[r²SCAN+rVV10] CeLa3Rb4Se8 (R-3m), temperature: 600 K: median mean free path of heat carriers = 8.7 nm, median vg (heat carriers) = 1.8 km s⁻¹, thermal-conductivity-weighted median phonon lifetime = 4.4 ps
[r²SCAN+U] FeMgO6Sn2 (P1): largest phonon frequency in the Brillouin zone = 664 1/cm, frequency of the highest longitudinal optical (LO) mode at the Γ point = 659 1/cm, mean phonon frequency = 362 1/cm, θD (from mean phonon frequency) = 694 K, maximum phonon gap = 0 1/cm, E_ZPE = 67.3 meV/atom
[DFT (r2SCAN)] HfLa2Se5 (Pnma): highest polar LO phonon frequency = 222 1/cm
[r²SCAN+SOC] InO(OH) (Pmn21), electrons: Seebeck coefficient α for a doping density of 1e+18/cm³ at 600 K = -413 uV/K, Seebeck coefficient α for a doping density of 1e+19/cm³ at 600 K = -222 uV/K, Seebeck coefficient α for a doping density of 1e+20/cm³ at 600 K = -75 uV/K